First-principles data

P-6m2 WC(10-11) on P-3m1 Ag2BaS2(0001)
functional: r2SCAN+rVV10 with HSE06 band edges
remark: this method failed a lab check: a barrier's change between two metals on one substrate
electron barrier: -0.103 eV
hole barrier: 2.09 eV

P4/nmm lanthanum oxyfluoride (100) on top of P42/mnm tin dioxide (100)
functional: r2SCAN+rVV10
work of separation: 0.798 J/m²
shortest distance across: 2.04 Å
interface dipole: -2.98 eV